With r2SCAN+U, we obtain for AlCr7O12 in R-3 an enthalpy of formation of -2.5 eV per atom.
Calculations on Ti4MoNi3 in #65 with r²SCAN yield an enthalpy of formation of -0.3 eV per atom.